{"formula": "Ti2Mo2Ru intermetallic", "sg": "I4/mmm", "case": "(110) surface, 4.4 Å film", "xc": "r2SCAN+D3(BJ)-ATM", "surface energy γ [J/m2]": 2.91}
{"formula": "enargite-type Cu3SbS4", "case": "sodium dopant on an antimony site, 1 in 4", "xc": "PBEsol", "density of states within about 0.4 eV of the Fermi energy [states/eV per atom]": 0.506}